DFT results

a-Ga2O3, O atom (bonded to 3 Ga; 3.39 Å from the defect) at interstitial H (charge -1; as a hydroxyl; nearest metals Ga at 2.4 Å, Ga at 2.5 Å, Ga at 2.8 Å, Ga at 3.0 Å and Ga at 3.0 Å) | r²SCAN (remark: such values missed their lab check; a learned potential made the glass; metals trap two of the electrons; includes a lasting rearrangement of the glass) | ¹⁷O C_Q: 4.87 MHz | EFG tensor asymmetry: 0.57
amorphous Ga-Zn oxide (Ga:Zn = 2:1), O atom (bonded to 3 Ga at 1.85 to 1.97 Å) (the higher in coupling of 2 such), defect-free, quenched sample 3 | LAK on r2SCAN geometries (remark: such values missed their lab check; a learned potential made the glass) | ¹⁷O C_Q: 5.09 MHz
non-crystalline In-Zn oxide of metal composition In:Zn = 5:1, O atom (bonded to 2 In and 2 Zn; 3.90 Å from the defect) at an O vacancy (charge 0; the missing O was bonded to 3 In; nearest metals In at 1.8 Å, In at 1.9 Å, In at 2.2 Å, Zn at 3.4 Å and Zn at 3.5 Å) | LAK on r2SCAN geometries (remark: such values missed their lab check; a learned potential made the glass; it may ionize in a larger cell; includes a lasting rearrangement of the glass) | ¹⁷O C_Q: 3.23 MHz
amorphous 2:3:1 indium-gallium-zinc oxide, O atom (bonded to 1 In, 2 Ga and 1 Zn at 1.88 to 2.32 Å), non-defective cell, melt-quench realization 8 | LAK on r2SCAN geometries (remark: such values missed their lab check; a learned potential made the glass) | ¹⁷O C_Q: 2.30 MHz
amorphous 1:2:1 indium-gallium-zinc oxide, O atom (bonded to 2 In, 1 Ga and 1 Zn; 3.73 Å from the defect) at interstitial H (charge -1; as a hydroxyl; nearest metals Ga at 2.3 Å, Ga at 2.3 Å, Zn at 2.8 Å, Zn at 3.0 Å and In at 3.0 Å) | HSE06 on r2SCAN geometries (remark: such values missed their lab check; a learned potential made the glass; metals trap two of the electrons, and in HSE06 such forms are almost never as stable as charge +1; includes a lasting rearrangement of the glass) | ¹⁷O C_Q: -3.49 MHz
amorphous In-Ga-Zn oxide (In:Ga:Zn = 1:3:6), O atom (bonded to 1 In, 1 Ga and 1 Zn; 3.83 Å from the defect) at an O vacancy holding one H (charge -1; as H on metal; the missing O was bonded to 3 In and 1 Zn; nearest metals In at 2.1 Å, Zn at 2.3 Å, In at 2.4 Å, In at 2.4 Å and In at 3.1 Å) | r²SCAN (remark: such values missed their lab check; a learned potential made the glass; it may ionize in a larger cell; metals trap two of the electrons, and in HSE06 such forms are almost never as stable as charge +1) | ¹⁷O C_Q: 4.77 MHz | EFG tensor asymmetry: 0.88
amorphous 5:1:6 indium-gallium-zinc oxide, O atom (bonded to 1 In, 1 Ga and 2 Zn at 1.86 to 2.18 Å), non-defective cell, melt-quench realization 5 | LAK on r2SCAN geometries (remark: such values missed their lab check; a learned potential made the glass) | ¹⁷O C_Q: 3.04 MHz
non-crystalline Ga-Zn oxide of metal composition Ga:Zn = 5:1, O atom (bonded to 3 Ga; 2.75 Å from the defect) at an O vacancy (charge +2; the missing O was bonded to 3 Ga; nearest metals Ga at 1.6 Å, Ga at 2.2 Å, Ga at 2.6 Å, Ga at 3.3 Å and Ga at 3.4 Å) | HSE06 on r2SCAN geometries (remark: such values missed their lab check; a learned potential made the glass; includes a lasting rearrangement of the glass) | ¹⁷O C_Q: 4.81 MHz